At the TASK level, substitutional N on an O site near the amorphous HfO<sub>2</sub>/amorphous InGa<sub>3</sub>Zn<sub>2</sub>O<sub>8</sub> interface (0.6 Å into the amorphous InGa3Zn2O8 from interface 1, at a site bonded to 1 Ga + 1 Hf + 1 Zn) (remark: one site in one model; includes a wider rearrangement of the stack; not converged with the cell's size; the same calculation in HSE06 missed its lab check) shows a transition level above valence band of amorphous InGa3Zn2O8 (+3/+2) of 1.68 eV.
At the r2SCAN level, O interstitial near the amorphous Al<sub>2</sub>O<sub>3</sub>/amorphous InGa<sub>3</sub>Zn<sub>2</sub>O<sub>8</sub> interface (4.4 Å into the amorphous InGa3Zn2O8 from interface 1, bonded to 1 In + 2 O at charge +2, bonded to 1 Ga + 1 In + 1 Zn at charge -2) (remark: one site in one model; a metastable level in HSE06; the glass itself may hold the carrier; the defect moves or rebonds away from this site; its depth differs with its charge; the same calculation in HSE06 missed its lab check) shows a transition level above valence band of amorphous InGa3Zn2O8 (0/-1) of 0.82 eV and a transition level above valence band of amorphous InGa3Zn2O8 (-1/-2) of 0.47 eV.